Calculated properties

LaScNiP2 (P63mc)
functional: DFT-r2SCAN
elastic shear modulus: 70.1 GPa
E: 174 GPa
Poisson's coefficient ν: 0.24
D_calc: 5.31 g/cm3
bulk modulus (K): 111 GPa
universal anisotropy: 0.04

Ca2Pt3Al (R-3m, no. 166)
functional: DFT-r2SCAN
CIE 1976 lightness: 84
CIELAB a*: -1
CIE b*: 12
C*_ab: 12